When the initial uptake of tetraisopropoxohafnium after the inhibitor butanethiol (100 Pa; a layer with a one-molecule gap in each cell wherever it stays) on bare Cu(111) versus amorphous SiO2 with 4.1 OH per nm² (precursor at 10 Pa) is calculated with transition-state theory on rev-vdW-DF2//r2SCAN+rVV10 (no better than guessing on published processes) (remark: this method missed its lab check on sticking probabilities; first steps on ideal surfaces, not a film's selectivity; one patch of a glass that a learned potential made; the slab has a lower form; this approach missed its lab check on selectivity; uptake on Cu(111) may be too high), the orders of magnitude by which uptake on Cu(111) is faster than on SiO2 at 150 °C is -22.2 and the orders of magnitude by which uptake on Cu(111) is faster than on SiO2 at 250 °C is -19.5.
When the loss of Cl⁻ from SbOCl on gas-phase electron attachment to leave neutral SbO is calculated with B2GP-PLYP-D3(BJ)//ωB97X-D3(BJ) (remark: not checked against measurements), the reaction threshold energy from thermochemistry at 0 K is -0.17 eV.
When the reaction Ru(chd)(CO)3* → Ru(CO)3* + chd* on Ru/Si-terminated CsCl-type RuSi(110) (chd: 1,3-cyclohexadiene) is calculated with harmonic transition-state theory on rev-vdW-DF2 (remark: this method missed its lab check on barriers; the path may rise further; only an estimate, as no saddle converged), the log10 of the forward rate constant in s⁻¹ at 200 °C is 8.7, the log10 of the forward rate constant in s⁻¹ at 300 °C is 9.3, the log10 of the forward rate constant in s⁻¹ at 400 °C is 9.8, the log10 of the backward rate constant in site⁻¹ s⁻¹ at 300 °C and unit coverages is -7.5 and the log10 γ at 300 °C, γ = reaction probability per gas-surface collision is -2.9.
When wurtzite AlN with Y on 16.7% of the cation sites ((0001) film at +3% biaxial strain, one quasi-random Al40Y8N48 cell, single domain) is calculated with GGA-PBEsol (remark: the same calculation in r2SCAN+rVV10 missed its lab check), the effective thin-film piezoelectric coefficient d33,f (substrate-clamped, along the surface normal) is 11.85 pm/V.